DFT results

Compound; Space group; System; Theory; Result
FeCoNi3 (001) surface; #63; film 6.9 angstroms in thickness; r2SCAN; surface formation energy 2.6 J m-2
SrAuAl4Ge2; #166; neutral Sr vacancy defect, 32 atoms per supercell; PBEsol; near-Fermi-level density of states (DOS, window half-width ≈ 0.4 eV) 0.285 states/eV per atom
ThSi2-type yttrium disilicide; -; Cd at the Si position, 1 out of 20; HSE06; near-Fermi-level density of states (DOS, window half-width ≈ 0.4 eV) 0.340 states/eV per atom
Hf2WAl3; #166; Sn at the Al position, 1 out of 12; r2SCAN+D3(BJ); near-Fermi-level density of states (DOS, window half-width ≈ 0.4 eV) 0.539 states/eV per atom